Formula & Symmetry & System & Theory & Remark & Result \\
\hline
alpha-GaN & - & Be on the Ga site paired with P on the N site (Be$_\text{Ga}$–P$_\text{N}$), charge 0, spin 1/2, about Cs symmetry, nucleus: N with 1 Be at 1.73 Å and 3 Ga at 1.96 to 1.97 Å, 2.99 Å from the atom with the most spin, mean of 2 alike & DD-PBE0 on HSE06 geometries & - & ¹⁴N Fermi contact hyperfine constant 9.91 MHz; dipolar hyperfine coupling T of ¹⁴N (A∥ = A$_{iso}$ + 2T) 3.92 MHz; C$_{Q}$(¹⁴N) -0.91 MHz; N↑ − N↓ in the atom's Voronoi cell 0.075 electrons \\
BN & F-43m & Be on B's site next to Be on B's site, charge -1, spin 1/2, about C2v symmetry, nucleus: N with 4 B at 1.55 to 1.57 Å, 2.47 Å from the atom with the most spin, mean of 4 alike & r2SCAN on HSE06 geometries & in a test radical the isotropic part was over 25% off the all-electron value & ¹⁴N Fermi contact hyperfine constant 2.53 MHz; dipolar hyperfine coupling T of ¹⁴N (A∥ = A$_{iso}$ + 2T) 1.84 MHz \\
wurtzite AlN & No. 186 & Mg on the Al site paired with Mg on the Al site (Mg$_\text{Al}$–Mg$_\text{Al}$), charge -1, spin 1/2, about Cs symmetry, nucleus: N with 3 Al at 1.85 to 1.87 Å and 1 Mg at 2.06 Å, 3.12 Å from the atom with the most spin & r2SCAN on HSE06 geometries & in a test radical the isotropic part was over 25% off the all-electron value & ¹⁴N Fermi contact hyperfine constant 7.04 MHz; dipolar hyperfine coupling T of ¹⁴N (A∥ = A$_{iso}$ + 2T) 5.03 MHz \\
β-N$_{4}$Si$_{3}$ & No. 176 & Rh on the Si site (Rh$_\text{Si}$), charge -2, spin 3/2, about Cs symmetry, nucleus: N with 2 Si at 1.64 Å and 1 Rh at 2.04 Å, 2.04 Å from the atom with the most spin, mean of 2 alike & r2SCAN on HSE06 geometries & in a test radical the isotropic part was over 25% off the all-electron value & ¹⁴N Fermi contact hyperfine constant 7.13 MHz; dipolar hyperfine coupling T of ¹⁴N (A∥ = A$_{iso}$ + 2T) 1.57 MHz \\